Task: estimate the PBEsol+D3 result for SbI₃Cl₅F₃ in P1 (remark: doubtful: it includes the strain energy of another functional's geometry).
Answer: mixing energy relative to SbI₃Cl₈ and SbI₃F₈ in the P-1 structure 40.01 meV atom⁻¹

Task: estimate the r²SCAN+rVV10 result for SbI₃Cl₃F₅ in P1 (remark: doubtful: it includes the strain energy of another functional's geometry).
Answer: mixing energy relative to SbI₃Cl₈ and SbI₃F₈ in the P-1 structure 49.17 meV atom⁻¹